Calculated properties

Calculations on tetrakis(ethylmethylamido)hafnium adsorbed on amorphous SiO2 after drying, with exposed, strained Si and a free OH coverage of 1.4 per nm² (surface cell area 1.45 nm²) with optB88-vdW//r²SCAN+rVV10 (remark: not checked against measurements; one patch of a glass that a learned potential made; the slab has a lower form) yield an E_ads of the molecule (negative = bound) of -3.74 eV.